Computed values

PBE predicts that rutile vanadium dioxide (+2% [100] uniaxial strain) has a D(E) averaged from about 0.2 eV below to about 0.2 eV above EF of 0.466 states/eV per atom, a degree of spin polarisation around EF of 96.96 % and a maximum local spin moment of 1.175 μ_B.
PBEsol predicts that titanium nitride (space group P6_3/mmc) has a D(E) averaged from about 0.2 eV below to about 0.2 eV above EF of 0.565 states/eV per atom.
rev-vdW-DF2 gives NiCoSbI (space group P3m1) a D(E) averaged from about 0.2 eV below to about 0.2 eV above EF of 0.818 states/eV per atom, a mean Fermi speed of 2.291 10⁵ m/s, a degree of spin polarisation around EF of -24.76 % and a maximum local spin moment of 1.687 μ_B.
RPBE gives B1 hafnium carbide (+2% (001) biaxial strain, out-of-plane dimension fixed) a D(E) averaged from about 0.2 eV below to about 0.2 eV above EF of 0.139 states/eV per atom, a strain-induced change in total energy of 17.67 meV per atom and an average of the two in-plane principal stresses (tension taken as positive) of 10.51 GPa.
rev-vdW-DF2 predicts that a 2D form of tungsten ditelluride has a D(E) averaged from about 0.2 eV below to about 0.2 eV above EF of 0.162 states/eV per atom.
r2SCAN gives ZrSrB4C4 (space group P4/m) a D(E) averaged from about 0.2 eV below to about 0.2 eV above EF of 0.091 states/eV per atom.
PBEsol gives BiBa2 (space group I4/mmm) a D(E) averaged from about 0.2 eV below to about 0.2 eV above EF of 0.690 states/eV per atom.
PBEsol gives Ni3Pd3FeTi (space group P-4m2) (in the MnFePd3Ni3 lattice) a D(E) averaged from about 0.2 eV below to about 0.2 eV above EF of 0.501 states/eV per atom, a degree of spin polarisation around EF of -48.94 % and a maximum local spin moment of 3.125 μ_B.
AM05 gives Cu2NCl (space group P3m1) a D(E) averaged from about 0.2 eV below to about 0.2 eV above EF of 0.889 states/eV per atom, a mean Fermi speed of 2.169 10⁵ m/s, a degree of spin polarisation around EF of -19.48 % and a maximum local spin moment of 0.280 μ_B.
PBEsol gives NaSb (space group P4/mmm) (on the lattice of NaBi) a D(E) averaged from about 0.2 eV below to about 0.2 eV above EF of 0.414 states/eV per atom and a mean Fermi speed of 9.597 10⁵ m/s.
PBE predicts that In4AuCo (space group R-3m) (-1.2% (10-10) biaxial strain) has a D(E) averaged from about 0.2 eV below to about 0.2 eV above EF of 0.591 states/eV per atom, a strain-induced change in total energy of 2.190 meV per atom and an average of the two in-plane principal stresses (tension taken as positive) of -1.312 GPa.
PBEsol predicts that RuZrSi (space group P-62m) (+3% (11-20) biaxial strain, out-of-plane dimension fixed) has a D(E) averaged from about 0.2 eV below to about 0.2 eV above EF of 0.465 states/eV per atom, a strain-induced change in total energy of 36.84 meV per atom and an average of the two in-plane principal stresses (tension taken as positive) of 12.28 GPa.
PBEsol predicts that SnSi4C3Ge2 (space group P3m1) has a D(E) averaged from about 0.2 eV below to about 0.2 eV above EF of 0.142 states/eV per atom.
PBE gives Mo3TaN4 (space group P2/m) (+0.75% [001] uniaxial strain) a D(E) averaged from about 0.2 eV below to about 0.2 eV above EF of 0.497 states/eV per atom, a strain-induced change in total energy of 1.213 meV per atom and a uniaxial stress σ (positive in tension) of 4.990 GPa.
r2SCAN predicts that IrLaGe (space group I4_1md) (+1.6% [001] uniaxial strain) has a D(E) averaged from about 0.2 eV below to about 0.2 eV above EF of 0.468 states/eV per atom, a strain-induced change in total energy of 2.514 meV per atom and a uniaxial stress σ (positive in tension) of 1.657 GPa.
r2SCAN+rVV10 predicts that NbHfPb2O6 (space group P4/mmm) has a D(E) averaged from about 0.2 eV below to about 0.2 eV above EF of 0.387 states/eV per atom.
PBEsol+SOC predicts that rock-salt tin arsenide (space group Fm-3m) has a D(E) averaged from about 0.2 eV below to about 0.2 eV above EF of 0.323 states/eV per atom and a mean Fermi speed of 14.64 10⁵ m/s.
LDA predicts that Mg2Na2CTe (space group Pmm2) (remark: doubtful) has a D(E) averaged from about 0.2 eV below to about 0.2 eV above EF of 0.051 states/eV per atom.
RPBE predicts that InGaSb2 (space group Pmmn) (at 2 GPa) has a D(E) averaged from about 0.2 eV below to about 0.2 eV above EF of 0.439 states/eV per atom.
PBEsol gives Ru3LaAs2 (space group P6/mmm) (+1.6% (0001) biaxial strain) a D(E) averaged from about 0.2 eV below to about 0.2 eV above EF of 0.654 states/eV per atom and an average of the two in-plane principal stresses (tension taken as positive) of 3.791 GPa.
WC predicts that MnCoCuPb (space group F-43m) has a D(E) averaged from about 0.2 eV below to about 0.2 eV above EF of 0.882 states/eV per atom, a mean Fermi speed of 3.444 10⁵ m/s, a degree of spin polarisation around EF of -38.82 % and a maximum local spin moment of 3.558 μ_B.
PBEsol gives W2TaMo (space group P4/mmm) (in the TiTaW2 lattice) a D(E) averaged from about 0.2 eV below to about 0.2 eV above EF of 0.379 states/eV per atom, a mean Fermi speed of 7.850 10⁵ m/s, a direction-averaged ωp of 6.949 eV, an ωp (basal plane) of 6.903 eV, an unscreened plasma frequency along c of 7.038 eV and a direction-averaged resistivity scaling figure of merit (ρ0λ) of 9.933 10⁻¹⁶ Ω m².
TPSS gives ThAsTe (space group P4/nmm) a D(E) averaged from about 0.2 eV below to about 0.2 eV above EF of 0.266 states/eV per atom.
PBE+rVV10L predicts that MnP-type nickel monosilicide (pressurized to 20 GPa) has a D(E) averaged from about 0.2 eV below to about 0.2 eV above EF of 0.215 states/eV per atom.